{"compound": "ScHfOs2", "space_group": "Fm-3m", "system": "(210) face", "method": "r²SCAN", "electron work function [eV]": 3.94}
{"compound": "La6Ti5TcSb5AsO36", "space_group": "C2", "method": "r²SCAN", "remark": "the magnetic order is undecided", "max. atomic moment [μB]": 1.69, "saturation magnetisation μ_0M_s [T]": 0.05, "energy of the lowest non-ferromagnetic order relative to the ferromagnetic state [meV per magnetic atom]": 0.0}
{"compound": "AgZnF4", "space_group": "Pc", "method": "r²SCAN", "volume [Å³ per atom]": 12.5}
{"compound": "Li5V12O30", "space_group": "Amm2", "method": "r²SCAN", "ρ [g cm⁻³]": 3.13, "ΔE vs. competing phases [meV/atom]": 36, "cohesive energy per atom [eV atom⁻¹]": 5.71}
{"compound": "Ti3Zn2N2", "space_group": "P-3m1", "method": "r²SCAN", "ρ [g cm⁻³]": 5.86, "ΔE vs. competing phases [meV/atom]": 58, "cohesive energy per atom [eV atom⁻¹]": 4.98, "electronic DOS g(EF) [per eV per atom]": 0.41}
{"compound": "LiMgAlTeO6", "space_group": "R3", "method": "r²SCAN", "modulus of rigidity (G) [GPa]": 82, "Young's modulus [GPa]": 205}
{"compound": "SnGe9", "space_group": "P2/c", "system": "(100) face", "method": "r²SCAN+rVV10", "surface energy γ [J/m^2]": 1.12}
{"compound": "Li4TiSe4", "space_group": "Pnma", "system": "(101) face", "method": "r²SCAN+rVV10", "surface energy γ [J/m^2]": 0.38}
{"compound": "CaZn3Al2", "space_group": "P6/mmm", "method": "r²SCAN", "modulus of rigidity (G) [GPa]": 38, "Young's modulus [GPa]": 97}
{"compound": "RhSnCl5", "space_group": "P212121", "method": "r²SCAN", "volume [Å³ per atom]": 31.5}
{"compound": "GeSi5", "space_group": "Cmc21", "method": "HSE06+D3", "calculated smallest direct band-gap energy Eg,dir [eV]": 1.32, "calculated Eg (with SOC) [eV]": 0.85, "ρ [g cm⁻³]": 2.96, "ΔE vs. competing phases [meV/atom]": 19}
{"compound": "Li8Ti12B32Br", "space_group": "R-3m", "method": "r²SCAN", "volume [Å³ per atom]": 10.1}